DFT results

1. rock-salt LaP (Fm-3m), (001) surface, 12.1 Å film: PET-OMat-S (machine-learned potential) specific surface energy 0.6 J/m^2
2. Pt2Mo-type Ni2V (Immm), (100) surface, d_slab = 6.2 Å: PBEsol specific surface energy 3.0 J/m^2
3. α-cristobalite SiO2, (100) surface, d_slab = 5.0 Å: PBEsol specific surface energy 0.7 J/m^2 [experimental value: SiO2 (amorphous): mean surface energy 0.27 J/m² (surface enthalpy)]
4. breithauptite (NiSb) (P63/mmc), (10-10) surface, 6.9 Å film: r²SCAN (remark: doubtful: it includes the strain energy of another functional's geometry) specific surface energy 1.0 J/m^2
5. PbGeCSi (P3m1), (11-20) surface, d_slab = 3.8 Å: optB88-vdW (remark: doubtful: it includes the strain energy of another functional's geometry) specific surface energy 0.8 J/m^2
6. ZnBa3P2S (P4/mmm), (110) surface, d_slab = 13.2 Å: PBE specific surface energy 0.3 J/m^2
7. MoW2Ta (C2/c), (001) surface, d_slab = 9.0 Å: PBEsol specific surface energy 3.2 J/m^2
8. wurtzite AlN (P63mc), (10-10) surface, 13.5 Å film: rVV10 (remark: doubtful: it includes the strain energy of another functional's geometry) specific surface energy 2.4 J/m^2
9. In2O3 (C2/m), (001) surface, d_slab = 13.2 Å: MACE-MPA-0 (machine-learned potential) specific surface energy 0.8 J/m^2
10. C14 Al2Hf (P63/mmc), (10-10) surface, d_slab = 4.5 Å: PET-MAD-S 1.6 (machine-learned potential) specific surface energy 1.9 J/m^2
11. ordered Hf0.5Zr0.5O2 (Pc), (010) surface, d_slab = 15.9 Å: SevenNet-0 (machine-learned potential) specific surface energy 1.0 J/m^2
12. AlCo2Fe3 (P4/mmm), (110) surface, d_slab = 3.9 Å: MACE-MPA-0 (machine-learned potential) specific surface energy 2.0 J/m^2